## gas-phase reaction Hf(CH3O)(MeCp)2(CH3) + Si(NH2)4 → Hf(CH3O)(MeCp)2(NH2) + Si(CH3)(NH2)3, second reactant: a molecular model of an amino group; surface modeled: silicon nitride
transition-state theory with Eckart tunneling on PBE0-D3(BJ)//ωB97X-D3(BJ) results
remark: not checked against measurements; another of the model's groups binds in the highest saddle, which may lie too low; part of the path wasn't followed, so the barrier may be higher
log10 of the rate constant in cm³ molecule⁻¹ s⁻¹ (100 °C, high-pressure limit): -31.7
log10 of the rate constant in cm³ molecule⁻¹ s⁻¹ (200 °C, high-pressure limit): -28.6
log10 of the rate constant in cm³ molecule⁻¹ s⁻¹ (300 °C, high-pressure limit): -26.6
log10 of the rate constant in cm³ molecule⁻¹ s⁻¹ (400 °C, high-pressure limit): -25.1